At the r²SCAN+rVV10 level, Cs3BiTe3 (Pnma) (no spin) shows a volumetric mass density of 4.60 g/cm³ and an atomisation energy per atom of 2.73 eV atom⁻¹.

When CoTiO3 (R-3) is measured, the density is 5 g/cm³. According to r²SCAN, CoTiO3 (R3c) has a volumetric mass density of 5.05 g/cm³, a decomposition energy (negative if stable) of 25 meV atom⁻¹ and an atomisation energy per atom of 6.04 eV atom⁻¹.

At the Boltzmann transport at a constant relaxation time (r²SCAN's bands fitted to HSE06's, with spin-orbit coupling) level, LaScNi2Bi2 (P-4m2) (temperature: 300, bands: hse06, doping: 20) shows a CRTA Seebeck coefficient α at a p-type carrier density of 10²⁰ cm⁻³ and 300 K of 74 μV/K, an inertial (conductivity) effective mass at 300 K with 10²⁰ holes/cm³ of 0.40 mₑ, a complexity factor (p-type, 10²⁰ carriers/cm³, 300 K) of 1.6, a maximum p-type power factor at 300 K (τ = 10 fs) of 4.7 μW/(cm K²), a best-axis power factor S²σ at optimal hole doping at 300 K for a relaxation time of 10 fs of 4.7 μW/(cm K²) and a p-type power factor anisotropy at 300 K (best-axis peak over worst-axis value at the same doping) of 1.0.

At the r²SCAN+rVV10 level, the (10-11) surface of γ-GeSe (P63mc) shows a surface energy per unit area of 0.4 J m⁻².